* beta-silicon nitride, P atom occupying a Si lattice site (PSi), charge -2, spin 1/2, about C1 symmetry, nucleus: Si with 4 N at 1.73 to 1.74 Å, 5.55 Å from the atom with the most spin: DD-PBE0 on HSE06 geometries (remark: this charge is never the stable one; the isotropic part lacks core polarization) Si-29 contact hyperfine constant -5.46 MHz, ²⁹Si anisotropic hyperfine parameter b (with A∥ = a + 2b) -0.20 MHz
* silicon-I, Mn at an interstitial site (Mn_i), charge 0, spin 3/2, about C3v symmetry, nucleus: Si with 4 Si at 2.35 to 2.36 Å, 5.94 Å from the atom with the most spin, mean of 3 alike: r2SCAN on HSE06 geometries (remark: the isotropic part lacks core polarization) Si-29 contact hyperfine constant 3.65 MHz, ²⁹Si anisotropic hyperfine parameter b (with A∥ = a + 2b) -0.18 MHz
* low quartz (silicon dioxide), oxygen divacancy (VO–VO), charge +1, spin 1/2, about C1 symmetry, nucleus: Si with 3 O at 1.62 to 1.64 Å and 1 Si at 2.41 Å, 2.41 Å from the atom with the most spin: DD-PBE0 on HSE06 geometries (remark: this charge is never the stable one; the isotropic part lacks core polarization) Si-29 contact hyperfine constant -282 MHz, ²⁹Si anisotropic hyperfine parameter b (with A∥ = a + 2b) -13.9 MHz
* 4H-silicon carbide, Fe at an interstitial site (Fe_i), 4H polytype, charge -1, spin 1/2, about C1 symmetry, nucleus: Si with 4 C at 1.88 to 2.00 Å and 1 Fe at 2.22 Å, 2.22 Å from the atom with the most spin: r2SCAN on HSE06 geometries (remark: the isotropic part lacks core polarization) Si-29 contact hyperfine constant 4.61 MHz, ²⁹Si anisotropic hyperfine parameter b (with A∥ = a + 2b) -4.07 MHz